Simulation summary

formula, case, functional, remark, result
"hydroxylated α-cristobalite SiO2(101) (single silanols, 4.9 OH/nm²)", "C atom (bonded to 2 H, O and C; one of 4 alike) of intact adsorbed Zr(OEt)4, coverage 0.61 per nm²", HSE06 ΔSCF on r²SCAN+rVV10 geometries, "its lab check passed, but had no case like this", "C 1s core ionization energy (relative to the vacuum level of the surface with no adsorbate, calibrated using one experimental peak) 291.80 eV"
InP(110) (clean surface), "C atom (in C2H6In; bonded to 3 H and In; C-In 2.23 Å) of reacted InMe3 (split into C2H6In (on In and P) and CH3 (on P)), coverage 0.68 per nm²", HSE06 ΔSCF on r²SCAN+rVV10 geometries, "its lab check passed, but had no case like this; other products may be lower", "C 1s core ionization energy (relative to the vacuum level of the surface with no adsorbate, calibrated using one experimental peak) 288.18 eV"
"hydroxylated α-Al2O3(0001), with 15.3 bridging OH per nm²", "C atom (in a molecule with no bond to the surface; bonded to 3 H and Hf) of intact adsorbed Hf(MeCp)2Me(OMe), coverage 0.73 per nm²", HSE06 ΔSCF on r²SCAN+rVV10 geometries, "its lab check passed, but had no case like this", "C 1s core ionization energy (relative to the vacuum level of the surface with no adsorbate, calibrated using one experimental peak) 287.66 eV"
"hydroxylated anatase TiO2(001), with 4.7 terminal OH per nm²", "C atom (bonded to 2 H and 2 C; one of 2 alike) of intact adsorbed BuOH, coverage 0.78 per nm²", r²SCAN ΔSCF on r²SCAN+rVV10 geometries, the real surface's full reconstruction is left out, "C 1s core ionization energy (relative to the vacuum level of the surface with no adsorbate, calibrated using one experimental peak) 290.33 eV"
GaN(10-10) (clean surface), "C atom (bonded to 3 H and Ga; one of 3 alike) of intact adsorbed GaMe3, coverage 1.01 per nm²", r²SCAN ΔSCF on r²SCAN+rVV10 geometries, "its lab check passed, but had no case like this; at best metastable, as a reacted form is lower", "C 1s core ionization energy (relative to the vacuum level of the surface with no adsorbate, calibrated using one experimental peak) 287.98 eV"
TiN(111) with a complete O monolayer at the would-be N positions and 1/3 ML of H bound to O, "C atom (in C12H35HfN4; bonded to 2 H, N and C; one of 4 alike) of reacted Hf(NEtMe)4 (turned into C12H35HfN4 (with H3 from the slab, on O)), coverage 0.62 per nm²", r²SCAN ΔSCF on r²SCAN+rVV10 geometries, "its lab check passed, but had no case like this; an idealized termination; other products may be lower; the hole is probably overscreened in this small cell", "EB(C 1s) (EF = 0, calibrated to one experimental line) 287.33 eV"
hydroxylated hexagonal La2O3(0001) (10.0 OH/nm²), "C atom (in CH3Al; bonded to 3 H and Al) of the adsorbed product of the step O-H* + O-AlMe2* → (O)2AlMe* + CH4 (earlier: AlMe3 monomer binds at O-H and loses Me as CH4), coverage 0.83 per nm²", PBEsol ΔSCF on r²SCAN+rVV10 geometries, "its lab check passed, but had no case like this; one of several forms of this termination; the surface is metastable, as it has a lower form; the product may have lower forms; a little less sure, as it converged slowly", "C 1s core ionization energy (relative to the vacuum level of the surface with no adsorbate, calibrated using one experimental peak) 287.35 eV"
hydroxylated monoclinic ZrO2(-111) surface (4.5 bridging OH/nm²), "C atom (bonded to 3 H and C) of intact adsorbed BuSH, coverage 0.75 per nm²", PBEsol ΔSCF on r²SCAN+rVV10 geometries, "its lab check passed, but had no case like this; at best metastable, as a reacted form is lower; a bond of the surface opens", "C 1s core ionization energy (relative to the vacuum level of the surface with no adsorbate, calibrated using one experimental peak) 289.49 eV"